Computed values

gaseous SbH2(iPr)⁺, doublet, cation of: dihydrido(isopropyl)antimony by ωB97X-D3(BJ) → zero-point energy 2.919 eV
4H-SiC [P63mc], Mo on C's site, 4H polytype, hexagonal (h) C site, charge +2, Mo relaxed off the site, like an interstitial beside a vacancy, no free-carrier scattering, 1e20 defects/cm³, averaged over directions by PBEsol (partly with r2SCAN force constants) + T-matrix and Boltzmann transport (remark: the same calculation in r2SCAN missed its lab check on dopants that give free carriers; the defect's scattering is probably a little low; from a small supercell, whose images affect the defect strongly) → lattice thermal conductivity at 300 K (free paths limited by boundaries to 20 nm) 19.8 W/(m K), lattice thermal conductivity at 300 K (free paths limited by boundaries to 100 nm) 35.0 W/(m K), lattice thermal conductivity at 300 K (free paths limited by boundaries to 1000 nm) 52.9 W/(m K)
clean TiN(100) surface, MoCl5 adsorbed on a full inhibitor layer of benzotriazole (bound by benzotriazole → C6H4N3* + ½ H2; 5.0 per nm²), lateral cell area: 1.78 nm² by r2SCAN+rVV10 (remark: not checked against measurements; its electronic state is in doubt; the adsorbed precursor is ionized, so this holds only at about one per cell) → molecular adsorption energy (negative if bound) -1.25 eV
Si4O5N2 on Si(001), N atom (bonded to 2 Si at 1.63 Å with an angle of 116°; 0.0 Å from the defect's centre; 3.8 Å into the amorphous Si4O5N2 from the interface) at an N dangling bond (backed by two Si) (charge -1; 3.8 Å into the amorphous Si4O5N2 from the interface) in a stack by PBEsol ΔSCF on HSE06 geometries (remark: atoms' shifts narrowly missed their lab check; one small model of the interface) → core-level N 1s binding-energy shift (relative to the same atom without the defect) -3.26 eV, initial-state part of the N 1s shift (relative to the same atom without the defect) -2.67 eV, final-state (screening) part of the N 1s shift (relative to the same atom without the defect) -0.59 eV